We ran GFN1-xTB (tight binding) on hexagonal BN [P6₃/mmc, hexagonal] (started as NiAs type) and found that its energy relative to the Fmm2 structure is 1863 meV/atom.